Formula; System; Theory; Remark; Segregation energy at the most stable site, relative to a substitutional site in bulk WSi2 (negative = favorable segregation) [eV]
Si_W substitutional defect at the (103) symmetric [010]-tilt grain boundary in C11b WSi2; Γ = 1/1.00 nm⁻² (antisite atoms); RPBE; not checked against measurements; -1.49